Computed values

With HSEsol, we obtain for the (100) surface of LaNi2PSn (#129) (film 10.6 angstroms in thickness) an electronic density of states near the Fermi level (within about 0.2 eV) of 0.444 states/eV per atom.
Calculations on ordered In0.2Ga0.8Sb (#44) with r2SCAN meta-GGA (remark: doubtful) yield a RI at 589 nm of 4.105 and an optical extinction coefficient at a wavelength of 589 nm of 1.634.
With PET-MAD-S 1.6 (machine-learned potential), we obtain for As2Au4PdSn (#71) a bulk elastic modulus of 107 GPa.
With HSE06 hybrid DFT, we obtain for S incorporated on the N sublattice (S_N) in AsGa4NP2 (#6) (1-in-4 replacement) a calculated energy gap between occupied and unoccupied states of 0.000 eV.
Calculations on the (001) surface of ordered Ga0.4Al0.6N (#139) (film 10.3 angstroms in thickness) with DFT (PBEsol) yield an electron affinity of 2.5 eV.
Calculations on FeMn4Ti5 (#123) with PET-OMat-S (machine-learned potential) yield an average volume per atom of 13 Å³/atom.
Calculations on the (010) surface of Pd3Ag2Sn (Cmmm) (18.4 Å film) with optB86b-vdW (remark: doubtful: it includes the strain energy of another functional's geometry) yield a γ_surf of 1.4 J/m2.
With DFT-LDA, we obtain for a sheet of VSiTe (P4/nmm) (3 layers) an E_vac − EF of 4.7 eV.
Calculations on Ga incorporated on the Al sublattice (Ga_Al) (site 2 of 4) in Al4As4InP (#44) (1-in-20 replacement) with r2SCAN meta-GGA yield a unit-cell parameter a of 4.040 Å, a unit-cell parameter b of 4.040 Å, a unit-cell edge length c of 28.65 Å, an average of the 4 shortest interatomic distances from the doping site of 2.466 Å and a volume change per atom of -0.017 %.
With HSE06 hybrid DFT, we obtain for a neutral C-site vacancy (V_C) (next to 1 Fe) in C2FeY2 (#12) (30-atom host supercell) an electronic density of states near the Fermi level (within about 0.4 eV) of 0.307 states/eV per atom, a spin polarization ratio near the Fermi energy of -20.00 %, a net μ_spin per cell of 12.11 μ_B and a maximum spin magnetic moment on a single atom of 2.759 μ_B.
Calculations on a nanosheet of PtS2Se2Sn (#8) (2-layer-thick film) with HSE06+D3 (remark: doubtful) yield an electron affinity of 4.4 eV.
Calculations on Cl substituting for S in CsAcS2 (R-3m) (1 in 14) with r2SCAN meta-GGA yield a unit-cell parameter a of 4.474 Å, a unit-cell edge length c of 24.30 Å, an average of the 3 shortest interatomic distances from the doping site of 3.186 Å and a volume change per atom of -0.507 %.
Calculations on C2Ga2TaV3 (#156) with LAK yield an electronic density of states near the Fermi level (within about 0.4 eV) of 0.518 states/eV per atom.
Calculations on Te substituting for S in FrNa2AsS4 (I-42m) (1 in 16) with HSE06 hybrid DFT yield a substitutional energy of 0.7 eV.
Calculations on Al incorporated on the Ni sublattice (Al_Ni) in CoCu2Ni (#187) (1-in-9 replacement) with SOGGA yield an electronic density of states near the Fermi level (within about 0.4 eV) of 0.966 states/eV per atom, a spin polarization ratio near the Fermi energy of -41.94 %, a net μ_spin per cell of 14.5 μ_B and a maximum spin magnetic moment on a single atom of 1.561 μ_B.
Calculations on the (11-20) surface of scandium monotelluride (ScTe) (#194) (film 10.2 angstroms in thickness) with DFT (PBEsol) yield a γ_surf of 0.8 J/m2.
With rVV10, we obtain for a nanosheet of manganese(II) fluorosulfate (MnS2O6F2) (#147) (3-layer-thick film) (remark: doubtful) a mh* (harmonic average over directions) of 6.324 m_e.
Calculations on Mg3Y3CuSi2 (P-62m) with HISS yield an electronic density of states near the Fermi level (within about 0.4 eV) of 0.241 states/eV per atom.
Calculations on the (10-10) surface of IrLa (#194) (film 11.5 angstroms in thickness) with TM yield an electronic density of states near the Fermi level (within about 0.2 eV) of 0.550 states/eV per atom.
Calculations on a (10-10) film of YCuPb (about 8 Å thick, with Ag for the outermost Cu) with HSE06 hybrid DFT yield a calculated electronic band gap of 0.0 eV.
With DFT (PBEsol), we obtain for Al5Se8 (#216) a formation enthalpy of -0.8 eV/atom.
Calculations on Ga3In5SSe7 (#1) with HSE06+D3(BJ) yield a calculated largest energy gap near the Fermi level of 1.365 eV and a calculated energy gap between occupied and unoccupied states of 1.365 eV.
With SevenNet-l3i5 (machine-learned potential), we obtain for a neutral Ni-on-Fe antisite in FeCo2PdNi4 (P-4m2) (32-atom cell, from the pure elements) a formation energy of 0.3 eV.
With DFT (PBEsol), we obtain for Sb incorporated on the Si sublattice (Sb_Si) (site 3 of 5) in Ge3Nb4Si5Ti4 (#6) (1-in-10 replacement) a substitutional energy of 1.2 eV.
With r2SCAN meta-GGA, we obtain for CdLi2Rb2Se4Zn (#21) a formation enthalpy of -1.2 eV/atom.
Calculations on the (001) surface of NiRu4 (#71) (film 13.1 angstroms in thickness) with r2SCAN+rVV10 yield a calculated electronic band gap of 0.0 eV.
With SCAN+rVV10, we obtain for the (001) surface of barium indate (Ba2In2O5) (#12) (film 17.8 angstroms in thickness) an ionisation energy of 5.0 eV.
With r2SCAN+rVV10, we obtain for a neutral Ta vacancy (next to 10 Co, 3 Ni and 3 Ta) in Ta2MoCo8Ni (P3m1) (36-atom cell, from the pure elements) a formation energy of 3.1 eV.
Calculations on NbNi2 (#194) with SG4 yield an electronic density of states near the Fermi level (within about 0.4 eV) of 1.362 states/eV per atom.
Calculations on a neutral Al-site vacancy (V_Al) (next to 4 Al, 4 Cu and 4 Pt) in Al3Cu2Pt3 (#99) (32-atom supercell, referenced to the pure elements) with HSE06 hybrid DFT (remark: doubtful: it includes the strain energy of another functional's geometry) yield a formation energy of 1.8 eV.
With r2SCAN meta-GGA, we obtain for Cu2Sb2O2SSe (P4mm) a CBM effective mass of 0.23 m_e.
Calculations on a (110) thin film of RhRuTiZn (t ≈ 9 Å, outermost Rh atoms replaced with Ag) with r2SCAN meta-GGA yield a calculated electronic band gap of 0.0 eV.